DFT results

HSE06 run on orthorhombic BiTaLi6O8 (space group Fmm2) finished: longest Bi–neighbour distance in the first coordination sphere = 2.190 Å
MACE-MPA-0 (machine-learned potential) run on ScRu2BP (space group Cmcm) finished: enthalpy of formation = -0.6 eV per atom
EAM (force field) run on monoclinic PdNi3Co4 (space group P2/m) finished: lowest optical-branch frequency at the BZ center (negative for an imaginary mode) = 77.59 cm⁻¹
r2SCAN run on monoclinic Fe2MoMnAs4 (space group Pm) finished: average Mn-site bond length (6 nearest neighbors) = 2.542 Å
SevenNet-0 (machine-learned potential) run on monoclinic InKCs2Cl4 (space group Cm) (remark: without LO-TO splitting) finished: top zone-centre optical mode = 141 cm⁻¹
r²SCAN-L run on monoclinic Sn3ZrTe8 (space group Cm) finished: near-Fermi-level density of states (DOS, window half-width ≈ 0.4 eV) = 0.470 states/eV per atom
PET-OMat-S+D3(BJ) (machine-learned potential) run on triclinic C32H34N2O2S2 (space group P-1), P = 3 GPa (remark: without LO-TO splitting) finished: top zone-centre optical mode = 3194 cm⁻¹
r2SCAN run on orthorhombic GaAlPt2Rh (space group Cmmm), under biaxial strain of +2.4% in the (100) plane finished: longest Al–neighbour distance in the first coordination sphere = 2.608 Å, (100) out-of-plane strain = -2.050 %
r²SCAN+rVV10 run on monoclinic MoOBr2 (space group C2/m) finished: volume = 21 Å^3/atom
AM05 run on hexagonal NiV5 (space group P63/mmc), +5.4% [1-100]/[0001] shear strain finished: near-Fermi-level density of states (DOS, window half-width ≈ 0.4 eV) = 1.196 states/eV per atom
MACE-MPA-0 (machine-learned potential) run on tetragonal Zn8Pd (space group I4/mmm) finished: lowest optical-branch frequency at the BZ center (negative for an imaginary mode) = 76.54 cm⁻¹
HSE06+D3(BJ) run on monoclinic C8H18N2O4 (space group C2/m), P = 4.5 GPa finished: calculated minimum direct energy gap = 6.573 eV
PBEsol run on tetragonal BiGaRh2Nb2 (space group I-42d) finished: Debye temperature Θ_D from the average sound velocity = 314.9 K
PBEsol run on monoclinic VAlO3 (space group C2/m), parallel magnetic moments finished: length of lattice vector a = 10.74 Å, b-axis lattice constant = 2.831 Å, lattice parameter c = 6.448 Å, mass density = 4.425 g/cc, nearest-neighbor distance averaged over all atoms = 1.875 Å
r2SCAN run on Cd4HgO5 (space group C2/m) finished: enthalpy of formation = -1.1 eV per atom
PBEsol run on LaScAl2O6 (space group Imm2) (remark: without LO-TO splitting) finished: top zone-centre optical mode = 748 cm⁻¹
HSE06 run on orthorhombic BiIn3Ni2 (space group Fmm2) finished: volume = 19 Å^3/atom
PET-OMat-S (machine-learned potential) run on tetragonal AlGd2SmN (space group P4/mmm) finished: enthalpy of formation = -0.9 eV per atom
rSCAN run on monoclinic SrSbO3 (space group C2/m) (remark: doubtful) finished: hole effective mass (harmonic mean over directions) = 0.833 m_0
HSE06 run on LiZrRhSi (space group F-43m) (remark: without LO-TO splitting) finished: top zone-centre optical mode = 433 cm⁻¹
PBEsol+DMFT run on tetragonal MnNaAs (space group P4/nmm) (remark: not the ground state) finished: calculated band-gap energy = 0.0 eV
LDA run on cubic ZnMo3 (space group Pm-3n) finished: volume = 14 Å^3/atom
PBEsol run on Al2SnS (space group I-42d) finished: lowest optical-branch frequency at the BZ center (negative for an imaginary mode) = 61.46 cm⁻¹
PBEsol run on rhombohedral Sc2AsTe (space group R-3m) finished: volume = 22 Å^3/atom